Calculated properties

At the LDA level, monoclinic ordered Mg1.5Zn0.5GeO3 in Pm shows a calculated lowest direct bandgap of 2.264 eV.

According to PET-MAD-S 1.6 (machine-learned potential), trigonal NaCaScF6 in P3 has a lowest optical phonon frequency at Γ (imaginary shown as negative) of 60.52 cm^-1.

At the vdW-DF2 level, H4GeNCl3 in R3 shows a cell volume per atom of 19 A^3/atom.

According to r²SCAN, tetragonal Hf5BN4 in I4/m (remark: without LO-TO splitting) has a maximum zone-center phonon frequency (no LO-TO splitting) of 682 cm^-1.

According to PET-OMat-S (machine-learned potential), triclinic WAl in P-1 has a cell volume per atom of 15 A^3/atom.

At the PBEsol level, rhombohedral Ti2Nb5 in R-3m shows an electronic DOS in a window of about ±0.2 eV centered on the Fermi energy of 1.529 states/eV per atom, a shear modulus (VRH average) of 38.90 GPa, a Hill Young's modulus E_H of 108.1 GPa, a C11 of 217.9 GPa, a C12 of 144.5 GPa and a C13 of 132.0 GPa.

At the PBEsol level, rhombohedral Be2CdZn2S5 in R3m (ε_biax = +1% in the (11-20) plane) shows a cell volume per atom of 18 A^3/atom.

According to GW (G0W0@HSE06), triclinic Mg3CdHg2Se2Te4 in P1 has a calculated band gap E_g of 2.0 eV.